First-principles data

Formula, Functional, Remark, Conduction offset (film less substrate) [eV]
PbSe(110) covered by HfGeO4(112), r2SCAN+rVV10 with HSE06 band edges, this method missed its lab check, 3.09